Calculations on rhombohedral Zn₂SeS in R3m with GW (G0W0@r2SCAN) yield a computed least direct gap of 2.99 eV, a quasiparticle weight at valence top of 0.79, a quasiparticle weight at conduction bottom of 0.81, a computed band gap with spin-orbit coupling of 2.89 eV and a computed least direct gap with spin-orbit coupling of 2.89 eV.
With hybrid DFT (HSE06), we obtain for trigonal TlCaTmBr₆ in P3̄1c (remark: 4f levels left out) a computed least direct gap of 4.90 eV, a computed band gap with spin-orbit coupling of 4.41 eV and a computed least direct gap with spin-orbit coupling of 4.49 eV.
With hybrid DFT (HSE06), we obtain for K2As2Se3S in P1 a computed least direct gap of 2.36 eV and a computed band gap with spin-orbit coupling of 2.06 eV.
With hybrid DFT (HSE06), we obtain for tetragonal Ta₄Co₅As₅ in I4̄ a computed least direct gap of 1.95 eV, a computed band gap with spin-orbit coupling of 1.84 eV and a computed least direct gap with spin-orbit coupling of 1.94 eV.
With hybrid DFT (HSE06), we obtain for triclinic K₂Na(O₂)₄ in P1̄ a computed least direct gap of 0.65 eV.
With hybrid DFT (HSE06), we obtain for monoclinic KCrSnO₄ in Pm a computed least direct gap of 4.39 eV and a computed band gap with spin-orbit coupling of 4.23 eV.
With hybrid DFT (HSE06), we obtain for monoclinic C₁₁H₁₅ClN₂O₂ in P2₁/m a computed least direct gap of 2.56 eV and a computed band gap with spin-orbit coupling of 2.54 eV.
Calculations on PSe3Cl in P21 with hybrid DFT (HSE06) yield a computed least direct gap of 2.65 eV and a computed band gap with spin-orbit coupling of 2.54 eV.
With hybrid DFT (HSE06), we obtain for tetragonal Rb₂MnGeTe₄ in I4̄2m a computed least direct gap of 1.59 eV and a computed band gap with spin-orbit coupling of 1.19 eV.
With hybrid DFT (HSE06), we obtain for triclinic CoTe₆O₁₃ in P1̄ a computed least direct gap of 3.94 eV and a computed band gap with spin-orbit coupling of 3.86 eV.
Calculations on Ba2YPuO6 in I4/m with r2SCAN+U yield a computed least direct gap of 2.03 eV and a computed band gap with spin-orbit coupling of 2.02 eV.
With r2SCAN+U+rVV10, we obtain for K2CdMnBr6 in P21/c a computed least direct gap of 2.71 eV.
With r2SCAN+rVV10, we obtain for orthorhombic Ba₂ZnAs₂ in Ibam a computed least direct gap of 0.99 eV.
With hybrid DFT (HSE06), we obtain for rhombohedral Y₇FeCl₁₂ in R3̄ a computed least direct gap of 0.56 eV.
With hybrid DFT (HSE06), we obtain for huntite-type erbium iron borate in R32 (remark: 4f levels left out) a computed least direct gap of 3.80 eV.
With r2SCAN+rVV10, we obtain for monoclinic CsRbK₂I₄ in P2/m a computed least direct gap of 4.43 eV and a computed band gap with spin-orbit coupling of 4.12 eV.
With hybrid DFT (HSE06), we obtain for monoclinic Cs₃RbK₂Cl₆ in C2/m a computed least direct gap of 6.32 eV and a computed band gap with spin-orbit coupling of 6.28 eV.
With hybrid DFT (HSE06), we obtain for cubic promethium(III) oxide in Ia3̄ (remark: 4f levels left out) a computed least direct gap of 5.23 eV.
With DFT (r2SCAN), we obtain for triclinic rubidium tetraborate in P1̄ a computed least direct gap of 5.31 eV.
Calculations on rhombohedral Gd₆SeO₁₂ in R3̄ with hybrid DFT (HSE06) yield a computed least direct gap of 3.82 eV.
With hybrid DFT (HSE06), we obtain for tetragonal KN3 in I4/mcm a computed least direct gap of 5.53 eV and a computed band gap with spin-orbit coupling of 5.53 eV.
Calculations on trigonal CaMgZn₂H₈ in P3̄ with hybrid DFT (HSE06) yield a computed least direct gap of 4.79 eV and a computed band gap with spin-orbit coupling of 4.48 eV.
Calculations on monoclinic Ag₂CuZnF₆ in P2₁/c with DFT (r2SCAN) yield a computed least direct gap of 1.43 eV.
With hybrid DFT (HSE06), we obtain for Na4MgTeO6 in C2 a computed least direct gap of 4.80 eV, a computed band gap with spin-orbit coupling of 4.60 eV and a computed least direct gap with spin-orbit coupling of 4.79 eV.
With r2SCAN+rVV10, we obtain for C10H10Cl2CuN2 in P21/c a computed least direct gap of 1.54 eV.
With hybrid DFT (HSE06), we obtain for Mg4Sb2O9 in P-3c1 a computed least direct gap of 4.86 eV, a computed band gap with spin-orbit coupling of 4.83 eV and a computed least direct gap with spin-orbit coupling of 4.85 eV.
With hybrid DFT (HSE06), we obtain for monoclinic Tl₂Cu₂US₄ in C2/m a computed least direct gap of 2.13 eV.
With r2SCAN+U, we obtain for triclinic Ca₃V₂Si₃O₁₂ in P1̄ a computed least direct gap of 1.35 eV.
With hybrid DFT (HSE06), we obtain for monoclinic C₁₄H₁₅BrN₂O₂ in C2 a computed least direct gap of 3.90 eV and a computed band gap with spin-orbit coupling of 3.87 eV.
Calculations on monoclinic Na₇Y₂(P₃O₁₀)(P₂O₇)₂ in P2/c with hybrid DFT (HSE06) yield a computed least direct gap of 6.76 eV and a computed band gap with spin-orbit coupling of 6.76 eV.
With hybrid DFT (HSE06), we obtain for trigonal AcGeMoO₆ in P312 a computed least direct gap of 2.06 eV.
With r2SCAN+rVV10, we obtain for monoclinic Na₅InBr₆ in C2/m a computed least direct gap of 3.46 eV.